Formula & Space group & System & Method & Electronic density of states near the Fermi level (within about 0.2 eV) [states/eV per atom] & E_strain [meV/atom] & Mean in-plane stress (negative in compression) [GPa] \\
\hline
TaWMoS6 & Cm, No. 8 & +1% (001) biaxial strain & r2SCAN+D3(BJ) & 0.285 & 1.398 & 1.375 \\